Computed values

Formula	Space group	System	Functional	Remark	Result
radium fluoride (RaF2)	Fm-3m, cubic	(110) facet, t_film = 11.2 Å	HSE06	-	electron affinity 0.66 eV
Ni2InSn2	Pmmn	-	r2SCAN+rVV10	-	formation energy -0.14 eV/atom
Ac2SiBr2	-	neutral Br vacancy in a sheet, 35-atom cell	r²SCAN	doubtful	net spin moment of the cell 0.498 μB; largest spin moment on one atom 0.013 μB
NbMo2Se6	Cm	sheet, 2 layers	HSE06+D3(BJ)	-	density of states within about 0.2 eV of the Fermi level 0.350 states/eV per atom
Ni2Co6Fe(010) slab	Immm, orthorhombic	t_film = 11.0 Å	r²SCAN	-	density of states within about 0.2 eV of the Fermi level 0.909 states/eV per atom; spin polarisation near the Fermi level -68.09 %; largest spin moment on one atom 2.925 μB
AlCr	Fd-3m, cubic	Fe on the Cr site, substitution level 1/16	LAK	doubtful: the moment doesn't fit the electron count, so bands are partly filled on this k-mesh	calculated gap between filled and empty levels 0.000 eV
CoY2MgO6	R-3, rhombohedral	-	SevenNet-0 (machine-learned potential)	-	lowest optical phonon at the zone centre (negative if imaginary) 80.35 cm⁻¹
Ba3In2Ge4	C2/m	Sb substituting for Ge (next to 3 In), 1 in 12	GGA-PBEsol	-	substitution energy -0.28 eV
D019 trititanium aluminide	-	Re on the Al site, substitution level 1/6	GGA-PBEsol	-	calculated gap between filled and empty levels 0.000 eV
Al3GaN3P	Cm, monoclinic	Si on the Ga site, substitution level 1/4	mBEEF	doubtful: it includes the strain energy of another functional's geometry	substitution energy 1.34 eV
InMg2PN4	Pmn21, orthorhombic	Ge on the In site, substitution level 1/8	HISS	-	calculated widest gap near the Fermi level 2.520 eV; calculated gap between filled and empty levels 1.230 eV; net spin moment of the cell 1 μB; largest spin moment on one atom 0.121 μB
Ga3RhCa3Ge2(10-10) slab	P-62m, hexagonal	t_film = 17.8 Å	r²SCAN	-	density of states within about 0.2 eV of the Fermi level 0.577 states/eV per atom